Simulation summary

When v_{Sc}-C_{i} in scandium monosilicide (ScSi) (Cmcm) (in a hole beside the vacant site) is calculated with r²SCAN (remark: not checked against measurements; probably only metastable against splitting into two defects), the formation energy relative to that of another arrangement of the same pair is -0.12 eV, the defect formation energy relative to the lowest-energy C site at the Sc-rich limit where a native defect becomes spontaneous is 6.00 eV, the defect formation energy relative to the lowest-energy C site at the Si-rich limit where a native defect becomes spontaneous is 1.02 eV and the E_f − E_f,min for C sites at mid-range chemical potentials is 2.81 eV.
We ran RPBE on v_{Al}-O_{i} in Al6Re (Cmcm) (vacancy on the 8f Al site, in a hole beside the vacant site) (remark: not checked against measurements) and found that its formation energy relative to that of another arrangement of the same pair is -0.08 eV, its defect formation energy relative to the lowest-energy O site at the Al-rich limit where a native defect becomes spontaneous is 1.33 eV, its defect formation energy relative to the lowest-energy O site at the Re-rich limit where a native defect becomes spontaneous is 0.91 eV and its E_f − E_f,min for O sites at mid-range chemical potentials is 1.12 eV.